Crystal & Space group & System & Theory & Remark & Formation energy per atom [eV atom⁻¹] & observed \\
\hline
trigonal LaLi2NaP2 & #164 & - & PBEsol & - & -0.93 & - \\
monoclinic C6H8N2Se2 & #14 & - & HSE06+D3(BJ) & doubtful: it includes the strain energy of another functional's geometry & -0.02 & - \\
tetragonal Co3Fe2Mn5 & #123 & - & OFR2 & doubtful: it includes the strain energy of another functional's geometry & -0.04 & - \\
tetragonal AgCu5P & #123 & - & PET-OMat-S (machine-learned potential) & - & 0.02 & - \\
tetragonal Cd2InFe3 & #123 & - & SevenNet-l3i5 (machine-learned potential) & - & 0.36 & - \\
CrS & P63/mmc & - & PBEsol & not the ground state & -0.52 & CrS (phase not stated): formation enthalpy -155.7 kJ/mol (298 K) \\
hexagonal RuHfSi & #189 & - & mBEEF & - & -0.94 & - \\
orthorhombic In3Zn2MgBa6 & #71 & - & r²SCAN+SOC & doubtful: it includes the strain energy of another functional's geometry & -0.34 & - \\
tetragonal Mn3Fe5 & #139 & - & MS-B86bl & doubtful: it includes the strain energy of another functional's geometry & 0.10 & - \\
RuCuAl3 & I4mm & - & PBEsol & - & -0.42 & - \\
tetragonal Mg2Cd3S3Te2 & #119 & - & HSE06 & doubtful: it includes the strain energy of another functional's geometry & -0.89 & - \\
monoclinic PbCu4GeS4Se2 & #8 & - & HSE06 & doubtful: it includes the strain energy of another functional's geometry & -0.33 & - \\
orthorhombic ZnCu2GeTe4 & #39 & - & MACE-MPA-0 (machine-learned potential) & - & -0.21 & - \\
triclinic HgAgKS2 & #1 & - & vdW-DF-C09 & doubtful: it includes the strain energy of another functional's geometry & -0.63 & - \\
cubic CdLa2S4 & #227 & - & revTPSS & - & -1.65 & - \\
orthorhombic GaIn4B2As7 & #44 & - & PBEsol & - & 0.02 & - \\
LuBiO4 & I41/a & - & HSE06 & - & -1.98 & - \\
orthorhombic Pb2CaSrTe4 & #74 & ordered, space group Imma, 46% unlike pairs & r²SCAN & - & -1.22 & - \\
cubic MgCoTi2 & #216 & - & PET-OMat-S (machine-learned potential) & - & 0.10 & - \\
TaPtSe3Te & Cm & - & rev-vdW-DF2 & - & -0.45 & - \\
In4Al2N3As3 & P3m1 & - & PBEsol & - & -0.08 & - \\
orthorhombic GaAuSc & #44 & - & PBEsol & - & -0.79 & - \\
trigonal BiInAu3 & #156 & - & WC & doubtful: it includes the strain energy of another functional's geometry & -0.05 & - \\
La6Sn3N2 & I4/mmm & - & HSE06 & doubtful: it includes the strain energy of another functional's geometry & -1.13 & - \\
monoclinic RuNbTa2Zr2 & #12 & - & PBEsol & - & -0.23 & - \\
B5PBi2Sb2 & I-4m2 & - & PET-OMAD-S (machine-learned potential) & - & 0.48 & - \\
rhombohedral BiSn2LaO6 & #148 & - & LAK & doubtful: it includes the strain energy of another functional's geometry & -1.79 & - \\
rhombohedral TiWCSi & #160 & - & PBEsol & - & -0.42 & - \\
rhombohedral Ni2SSe2 & #166 & - & LDA & doubtful: it includes the strain energy of another functional's geometry & -0.26 & - \\
monoclinic PbBeMgGeAs4 & #5 & - & SCAN & doubtful: it includes the strain energy of another functional's geometry & -0.18 & - \\
InSeBr & P3m1 & - & RPA@r²SCAN & - & -0.85 & - \\
cubic V2MgSe4 & #227 & - & mBEEF & doubtful: it includes the strain energy of another functional's geometry & -0.98 & - \\